Sc6S2Se2Te5 in C2/m / optB88-vdW / computed direct gap Eg,dir 0.699 eV
triclinic C8H12P4 in P-1, under 3 GPa / B1WC / computed direct gap Eg,dir 2.840 eV